Compound & Case & Theory & Remark & Result \\
\hline
amorphous Ga-Zn oxide (Ga:Zn = 1:5) & O atom (bonded to 1 Ga and 2 Zn at 1.81 to 1.92 Å) (the lower in coupling of 2 such), defect-free, quenched sample 6 & LAK on r2SCAN geometries & such values missed their lab check; a learned potential made the glass & ¹⁷O C_Q 3.91 MHz \\
amorphous oxide with a metal composition of In:Ga:Zn = 2:1:3 & O atom (bonded to 3 In at 2.05 to 2.08 Å), quenched, defect-free, sample ID 5 & LAK on r2SCAN geometries & such values missed their lab check; a learned potential made the glass & ¹⁷O C_Q 5.35 MHz \\
amorphous In-Ga-Zn oxide (In:Ga:Zn = 5:1:6) & O atom (bonded to 4 Zn; 3.14 Å from the defect) at an O vacancy (charge +2; the missing O was bonded to 2 In and 2 Zn; nearest metals In at 2.2 Å, Zn at 2.5 Å, Zn at 2.5 Å, Zn at 2.9 Å and Zn at 3.2 Å) & r2SCAN meta-GGA & such values missed their lab check; a learned potential made the glass; includes a lasting rearrangement of the glass & ¹⁷O C_Q 2.01 MHz; asymmetry parameter of the nuclear quadrupole interaction 0.44 \\
amorphous In-Ga oxide (In:Ga = 3:1) & O atom (bonded to 3 In and 1 Ga; 3.97 Å from the defect) at interstitial H (charge +1; as a hydroxyl; nearest metals In at 2.7 Å, In at 2.7 Å, In at 2.8 Å, In at 2.9 Å and In at 3.0 Å) & r2SCAN meta-GGA & such values missed their lab check; a learned potential made the glass; includes a lasting rearrangement of the glass; the sign means little, as η is near 1 & ¹⁷O C_Q 2.08 MHz; asymmetry parameter of the nuclear quadrupole interaction 0.98 \\